When a (110)-oriented NbN surface [I4<sub>1</sub>md, no. 109] (6.1 Å slab) is calculated with DFT (r2SCAN), the CBM depth below vacuum is 2.63 eV.
We ran PET-OMat-S+D3(BJ) (machine-learned potential) on the point defect P<sub>As</sub>[0] (site 1 of 2) in In<sub>8</sub>PAs<sub>6</sub>Sb [Fmm2, no. 42] (32-atom supercell, referenced to the pure elements) and found that its energy of formation is 0.02 eV.
We ran PBEsol+DMFT on a (100)-oriented D022 WNi<sub>3</sub> surface (3.5 Å slab) and found that its largest screened d-shell local moment in the paramagnetic phase is 0.161 μB, its largest instantaneous d-electron local moment is 1.059 μB and its quasi-particle mass in units of the bare band mass is 1.293.
When NiCuTe [F-43m, no. 216] is calculated with MACE-MPA-0 (machine-learned potential), the frequency of the lowest Γ-point optical mode (negative values denote imaginary frequencies) is 108.5 1/cm.
When the point defect Cl<sub>Te</sub> in Hf<sub>6</sub>FeTe<sub>2</sub> [P31m, no. 157] (substitution level 1/6) is calculated with vdW-DF3-opt2 (remark: doubtful: it includes the strain energy of another functional's geometry), the substitutional energy is 0.99 eV.
When a (100)-oriented Zr<sub>2</sub>Zn<sub>3</sub> surface [P4/mbm, no. 127] (12.9 Å slab) is calculated with DFT (LDA), the DOS near E<sub>F</sub> (about ±0.2 eV) is 0.666 states/eV per atom.
When a (110)-oriented CaYAuSn surface [F-43m, no. 216] (5.2 Å slab) is calculated with hybrid DFT (HSE06), the calculated band-gap energy is 0.67 eV.
We ran MACE-MPA-0 (machine-learned potential) on a (010)-oriented NiCu<sub>2</sub>Sn<sub>4</sub> surface [C2/m, no. 12] (6.2 Å slab) and found that its E<sub>surf</sub> is 0.72 J/m^2.
When Co2PdSe4 [C2/m] is calculated with r²SCAN+SOC, the DOS near E<sub>F</sub> (about ±0.4 eV) is 0.491 states/eV per atom and the energy of mixing ΔE<sub>mix</sub> (reference states: Pd<sub>3</sub>Se<sub>4</sub> and Co<sub>3</sub>Se<sub>4</sub>, both in space group C2/m) is 0.143 meV/atom.
When FeNi<sub>5</sub>P [P4/mmm, no. 123] is calculated with DFT (r2SCAN), the lattice parameter a is 3.567 Å and the c-axis lattice parameter is 6.164 Å.
We ran DFT (r2SCAN) on the point defect V<sub>C</sub>[0] (site 1 of 2) in Ti<sub>6</sub>TaSiC<sub>4</sub> [P-6m2, no. 187] (simulation box of 48 atoms) and found that its DOS near E<sub>F</sub> (about ±0.4 eV) is 0.483 states/eV per atom.
When a (110)-oriented ZrAg<sub>2</sub>In surface [Fm-3m, no. 225] (7.1 Å slab) is calculated with HISS, the calculated band-gap energy is 0.00 eV.
We ran PBEsol+DMFT on CsCrTe2 [R3m] and found that its largest screened d-shell local moment in the paramagnetic phase is 3.482 μB and its largest instantaneous d-electron local moment is 3.667 μB.
We ran r²SCAN+D3(BJ) on the point defect I<sub>Se</sub> (site 2 of 4) in TaMo<sub>4</sub>S<sub>6</sub>Se<sub>4</sub> [Cm, no. 8] (substitution level 1/8) and found that its substitutional energy is 0.65 eV.
We ran DFT (PBEsol) on the point defect Cu<sub>Hg</sub> in cinnabar-type HgSe (substitution level 1/12) and found that its calculated width of the largest electronic gap close to E<sub>F</sub> is 0.256 eV and its calculated electronic gap between occupied and empty levels is 0.000 eV. As measured, undoped HgSe (F-43m) has a band gap of 0.0 eV (zero-gap material).
We ran hybrid DFT (HSE06) on the point defect Al<sub>Co</sub>[0] in Zr<sub>3</sub>Co<sub>2</sub>PdAl<sub>3</sub> [P31m, no. 157] (simulation box of 27 atoms) and found that its DOS near E<sub>F</sub> (about ±0.4 eV) is 0.307 states/eV per atom.
We ran r²SCAN+D3(BJ)-ATM on a (100)-oriented Mg<sub>2</sub>TaN<sub>3</sub> surface [Cmc2<sub>1</sub>, no. 36] (15.2 Å slab) and found that its calculated band-gap energy is 3.28 eV.
We ran BEEF-vdW on NaNpCO<sub>5</sub> [Pmn2<sub>1</sub>, no. 31] and found that its maximum atom-resolved spin moment is 2.131 μB.
When a neutral La vacancy (10-fold site) in La8Ge5Bi [I-4] (28-atom cell) is calculated with DFT (r2SCAN), the average outward movement of the atoms coordinating the defect site is -0.012 Å and the largest host-atom relaxation distance is 0.434 Å.
When a (010)-oriented GaAl<sub>2</sub>PSb<sub>2</sub> surface [Cm, no. 8] (10.5 Å slab) is calculated with WC, the CBM depth below vacuum is 4.33 eV.
We ran hybrid DFT (HSE06) on Nb2Mn2Ni2AlGa [P-4m2] (remark: doubtful: it includes the strain energy of another functional's geometry) and found that its energy of mixing ΔE<sub>mix</sub> (reference states: NbMnNiAl and NbMnNiGa, both in space group F-43m) is -0.370 meV/atom.
We ran DFT (LDA) on 4Ha-TaSe<sub>2</sub> (remark: doubtful: it includes the strain energy of another functional's geometry) and found that its formation energy from the elements is -0.82 eV/atom.
We ran AM05 on Co substituting for Ni in Nb6NiAu [Pm-3] (1 in 4) and found that its DOS near E<sub>F</sub> (about ±0.4 eV) is 1.174 states/eV per atom.
When a (110)-oriented IrRhAl<sub>2</sub> surface [Fm-3m, no. 225] (10.5 Å slab) is calculated with DFT (r2SCAN), the work function φ is 5.05 eV.